Computed values

formula	space group	system	functional	avg. NN distance rNN [angstrom]	shortest center-to-vertex distance in the Te coordination polyhedron [angstrom]	longest center-to-vertex distance in the Te coordination polyhedron [angstrom]
In₂Te	Cmcm	+2% biaxial strain in the (100) plane, other dimensions held	DFT-r2SCAN	3.088	3.066	3.252